Computed values

Crystal	System	Theory	Remark	Result
F in place of one Ni atom 3.8 Å below the Si-terminated NiSi2(111) surface	F relaxes off the site	BEEF-vdW on rescaled rev-vdW-DF2 geometries	the same calculation in rev-vdW-DF2 missed its lab check on pure metals	substitution energy (F taken from gaseous HF minus ½ H2, Ni returned to ferromagnetic solid Ni) 3.22 eV
hydrogenated amorphous silicon carbide (a-SiC:H, 42 at.% H, Si40C44H60 cell)	one Ar atom, single-cell bottleneck, center-to-nearest-atom distance 1.51 Å in the pristine glass, closest approach 2.16 Å between Ar and H	r²SCAN on r²SCAN+rVV10 geometries	not checked against measurements; the glass is a bond-switching model	barrier to permeation (highest point of the easiest path through the glass, relative to the free gas) 1.41 eV; barrier to diffusion (highest point of the easiest path through the glass, relative to the lowest site) 1.32 eV
adsorbed H2O on Rh(111) with preadsorbed Cl at 6.0 atoms/nm²	surface cell area 1.01 nm²	rev-vdW-DF2	-	net Bader charge on the adsorbate 0.08 e; work function change on adsorption -0.21 eV; highest harmonic wavenumber of the adsorbate 3561 cm-1
amorphous gallium zinc oxide with an atomic Ga:Zn ratio of 1:5	Zn atom (neighbours O at 1.86, 1.91 and 1.91 Å; nearest metal Zn at 2.80 Å; 2.41 Å from the defect) at an O vacancy (charge +2; the missing O was bonded to 4 Zn; nearest metals Zn at 1.9 Å, Zn at 2.4 Å, Zn at 2.7 Å, Zn at 2.8 Å and Ga at 3.1 Å)	r²SCAN	not checked against measurements; a learned potential made the glass; includes a lasting rearrangement of the glass; without the cell's charged background, about 0.2 eV higher per unit of positive charge; with the core hole its sign may differ	initial-state Zn 1s binding-energy shift (relative to its element's mean in the defect-free film) 1.06 eV; initial-state Zn 1s binding-energy shift (relative to the same atom without the defect) 1.19 eV